Calculations on InGa2P3 (Cmc21) (+2% uniaxial strain along [100], other dimensions held) with DFT (LDA) yield a calculated band gap Eg of 0.80 eV.
Calculations on PbHgS2 (P-6m2) with hybrid DFT (HSE06) yield a calculated band gap Eg of 0.00 eV.
Calculations on In4As3Sb (Cm) (-0.8% uniaxial strain along [100]) with optB88-vdW yield a calculated band gap Eg of 0.00 eV.
Calculations on BAlP2 (P-4m2) with DFT (PBEsol) yield a calculated band gap Eg of 0.51 eV.